Q: What does r2SCAN+rVV10 give for FeSnPb$_2$O$_6$ (#148) (R-3 order with 0% unlike pairs)?
A: The energy of formation is -1.5 eV/atom.

Q: What does r²SCAN give for Hf$_3$Co$_2$Ni$_3$ (#189)?
A: The energy of formation is -0.3 eV/atom.

Task: estimate the r2SCAN-L result for LiAg$_2$PCl$_6$ (#146) (remark: doubtful: it includes the strain energy of another functional's geometry).
Answer: energy of formation -0.9 eV/atom

Task: estimate the HSE06 result for Lu2S2Te (P-3m1).
Answer: energy of formation -2.0 eV/atom